DFT results

tetragonal ScMnPd14 [P4/mmm, #123]
functional: r²SCAN
number of 3d electrons per scandium atom in filled states: 1.7
occupied Sc 3d band center relative to the Fermi level: -2.79 eV
number of 3d electrons per manganese atom in filled states: 5.4
occupied Mn 3d band center relative to the Fermi level: -2.94 eV
number of 4d electrons per palladium atom in filled states: 9.3
occupied Pd 4d band center relative to the Fermi level: -2.57 eV

tetragonal Zr2TaNi [P4/mmm, #123]
functional: r²SCAN
number of 4d electrons per zirconium atom in filled states: 3.1
occupied Zr 4d band center relative to the Fermi level: -2.14 eV
number of 5d electrons per tantalum atom in filled states: 3.9
occupied Ta 5d band center relative to the Fermi level: -1.79 eV
number of 3d electrons per nickel atom in filled states: 8.8
occupied Ni 3d band center relative to the Fermi level: -2.22 eV

monoclinic Ca3Ce2TiP6 [C2/m, #12]
functional: r²SCAN
number of 5d electrons per cerium atom in filled states: 2.4
number of 4f electrons per cerium atom in filled states: 1.0
centre of gravity of the occupied Ce 4f states with respect to the top of the valence band: -0.70 eV
number of 3d electrons per titanium atom in filled states: 2.6
centre of gravity of the occupied Ti 3d states with respect to the top of the valence band: -1.95 eV
number of 3p electrons per phosphorus atom in filled states: 4.1

monoclinic ScRuAl2 [P2_1/m, #11]
functional: r²SCAN
number of 3d electrons per scandium atom in filled states: 1.8
occupied Sc 3d band center relative to the Fermi level: -2.06 eV
number of 4d electrons per ruthenium atom in filled states: 7.6
occupied Ru 4d band center relative to the Fermi level: -2.39 eV
number of 3p electrons per aluminum atom in filled states: 2.2
occupied Al 3p band center relative to the Fermi level: -3.10 eV

monoclinic Zr2NiSn [P2_1/m, #11]
functional: r²SCAN
number of 5p electrons per tin atom in filled states: 3.2
occupied Sn 5p band center relative to the Fermi level: -2.69 eV

Sr2CaPt4In3 [P-4m2]
functional: r²SCAN
number of 5d electrons per platinum atom in filled states: 9.3
occupied Pt 5d band center relative to the Fermi level: -2.97 eV
number of 5s electrons per indium atom in filled states: 1.4
occupied In 5s band center relative to the Fermi level: -5.82 eV
number of 5p electrons per indium atom in filled states: 2.4
occupied In 5p band center relative to the Fermi level: -2.81 eV

monoclinic Li4BeCl6 [Cc, #9]
functional: r²SCAN
number of 3p electrons per chlorine atom in filled states: 5.6
centre of gravity of the occupied Cl 3p states with respect to the top of the valence band: -1.22 eV

monoclinic Sr3Ni4Ga2 [C2/m, #12]
functional: r²SCAN
number of 3d electrons per nickel atom in filled states: 9.0
occupied Ni 3d band center relative to the Fermi level: -1.60 eV
number of 4s electrons per gallium atom in filled states: 1.5
occupied Ga 4s band center relative to the Fermi level: -6.73 eV
number of 4p electrons per gallium atom in filled states: 2.9
occupied Ga 4p band center relative to the Fermi level: -2.58 eV

monoclinic tellurium [C2/m, #12]
functional: r2SCAN+rVV10
number of 5s electrons per tellurium atom in filled states: 1.9
occupied Te 5s band center relative to the Fermi level: -11.58 eV
number of 5p electrons per tellurium atom in filled states: 4.0
occupied Te 5p band center relative to the Fermi level: -3.35 eV

triclinic C18H36F6N4NiO6S4 [P-1, #2]
functional: r2SCAN+rVV10
number of 2p electrons per carbon atom in filled states: 2.8
centre of gravity of the occupied C 2p states with respect to the top of the valence band: -5.86 eV
number of 2p electrons per oxygen atom in filled states: 4.8
centre of gravity of the occupied O 2p states with respect to the top of the valence band: -4.14 eV
number of 3p electrons per sulfur atom in filled states: 2.7
centre of gravity of the occupied S 3p states with respect to the top of the valence band: -3.57 eV

trigonal LaRhPdSn [P-3m1, #164]
functional: r²SCAN
number of 5d electrons per lanthanum atom in filled states: 2.0
occupied La 5d band center relative to the Fermi level: -2.47 eV
number of 4f electrons per lanthanum atom in filled states: 0.2
occupied La 4f band center relative to the Fermi level: -1.95 eV
number of 4d electrons per rhodium atom in filled states: 8.4
occupied Rh 4d band center relative to the Fermi level: -2.19 eV

CaCu2In5 [Immm]
functional: r²SCAN
number of 3d electrons per copper atom in filled states: 9.7
occupied Cu 3d band center relative to the Fermi level: -3.53 eV
number of 5s electrons per indium atom in filled states: 1.2
occupied In 5s band center relative to the Fermi level: -5.73 eV
number of 5p electrons per indium atom in filled states: 2.3
occupied In 5p band center relative to the Fermi level: -3.47 eV